rhombohedral Mg₂Sc₂Pt₃(112̄0) surface (R3̄m), 9.1 Å thick | DFT (LDA) | mean density of states in a window of roughly ±0.2 eV centred on EF 0.542 states/eV per atom
tetragonal BaRuPF(100) surface (P4/nmm), 10.2 Å thick | DFT-PBEsol | mean density of states in a window of roughly ±0.2 eV centred on EF 0.309 states/eV per atom